[HSEsol] YOCl (R-3m): computed smallest direct gap = 6.23 eV, crystal density = 3.91 g/cm³, energy relative to competing phases = -107 meV per atom
[DFT-HSE06] NaGa5S8 (P-4): computed smallest direct gap = 2.69 eV, computed E_g (with SOC) = 2.67 eV
[DFT-HSE06] BaCs₂O₂ (R-3m): computed smallest direct gap = 2.85 eV
[DFT-HSE06] Mo₂FeCuO₈ (C2/c): computed smallest direct gap = 1.53 eV, crystal density = 4.23 g/cm³
[DFT-HSE06] CuVMoS4 (P21/c): computed smallest direct gap = 1.23 eV
[DFT-HSE06] TiCa₂O₄ (I4/mmm): computed smallest direct gap = 3.76 eV
[DFT-HSE06] Nb₄MgNa₂O₈ (P2/m): computed smallest direct gap = 2.31 eV, computed E_g (with SOC) = 2.17 eV
[DFT-HSE06] Cr₃Lu₂O₁₂ (Pbcn): computed smallest direct gap = 4.00 eV
[DFT-HSE06] ZnAg₂SiSe₄ (I222): computed smallest direct gap = 1.60 eV
[DFT-HSE06] Be₂RuH₆ (R-3): computed smallest direct gap = 4.76 eV, computed E_g (with SOC) = 4.27 eV
[DFT-HSE06] Mg₃₂TeSe₂₅S₆ (P-6m2): computed smallest direct gap = 3.33 eV
[DFT-HSE06] Ca2C3 (Pa-3): computed smallest direct gap = 2.98 eV
[DFT-HSE06] HfGd₃O₅N (Cmc2₁): computed smallest direct gap = 3.13 eV, computed E_g (with SOC) = 3.12 eV
[DFT-r2SCAN] Al₃Zn₃Dy₄As₉ (P-3m1) (remark: 4f levels left out): computed smallest direct gap = 0.80 eV
[DFT-HSE06] Mo₂W₂CrO₁₅ (P-1): computed smallest direct gap = 3.18 eV, computed E_g (with SOC) = 3.16 eV
[DFT-HSE06] Ge2TeI2 (R-3m): computed smallest direct gap = 1.67 eV, computed E_g (with SOC) = 1.42 eV
[DFT-HSE06] Bi₃SBr₇ (P3m1): computed smallest direct gap = 3.15 eV
[DFT-PBEsol] MgSi₄C₄O (P3m1): computed smallest direct gap = 2.13 eV
[DFT-HSE06] Ti₄BaO₉ (Pmmn): computed smallest direct gap = 4.74 eV, computed E_g (with SOC) = 4.49 eV, crystal density = 4.53 g/cm³, energy relative to competing phases = 8 meV per atom; vs expt.: band gap 3.7 eV, density 4.522 g/cm³ (orthorhombic, calculated from X-ray cell)
[DFT-HSE06] Ti₃B₈O₆N₈ (P2₁): computed smallest direct gap = 3.09 eV
[DFT-HSE06] Bi₂Ca₅O₂ (Imma): computed smallest direct gap = 1.63 eV
[DFT-HSE06] Sc₂Lu₅Gd₃H₁₀O₁₀ (P-4m2): computed smallest direct gap = 4.27 eV, computed E_g (with SOC) = 3.90 eV, crystal density = 7.71 g/cm³, energy relative to competing phases = 39 meV per atom
[r2SCAN+U+rVV10] Co4Cr5O19 (P-1): computed smallest direct gap = 1.56 eV
[DFT-HSE06] Be2GeSiAs4 (P21): computed smallest direct gap = 1.60 eV